DFT results

- Pt3Cu (P-6m2), on the lattice of Co3Cu: BLYP density of states within about 0.2 eV of the Fermi level 0.664 states/eV per atom, mean Fermi velocity 6.589 10⁵ m/s
- Ba2ZrTaO6 (P4/mmm), -1% uniaxial strain parallel to [100]: PBE density of states within about 0.2 eV of the Fermi level 0.198 states/eV per atom, energy relative to the unstrained cell 1.357 meV/atom, uniaxial stress, positive in tension -2.889 GPa
- HfZrVN3 (P3m1): PBEsol (remark: doubtful) density of states within about 0.2 eV of the Fermi level 0.498 states/eV per atom
- rock-salt ScN (Fm-3m), on the lattice of HfN: LDA density of states within about 0.2 eV of the Fermi level 0.030 states/eV per atom
- ZrTe2 (P-3m1): r²SCAN+rVV10 density of states within about 0.2 eV of the Fermi level 0.206 states/eV per atom, mean Fermi velocity 3.992 10⁵ m/s
- Nb4AsP3 (C2): LDA density of states within about 0.2 eV of the Fermi level 0.134 states/eV per atom
- NbMo (Cmmm), at a pressure of 4 GPa: LDA density of states within about 0.2 eV of the Fermi level 0.575 states/eV per atom, mean Fermi velocity 8.343 10⁵ m/s
- Pd2Ni2GeSi3 (Pm), under biaxial strain of -1.5% in the (001) plane: LDA density of states within about 0.2 eV of the Fermi level 0.350 states/eV per atom